First-principles data

Q: What does HSE06 give for Sn4O [Pm-3m]?
A: The wavenumber of the lowest-lying optical phonon at the Brillouin zone centre (negative if imaginary) is -208.8 cm^-1.

Q: What does PBEsol give for Li2MgZnBi2 [P-4m2] (at the lattice parameters of Li2MgZnSb2)?
A: The wavenumber of the lowest-lying optical phonon at the Brillouin zone centre (negative if imaginary) is 32.71 cm^-1.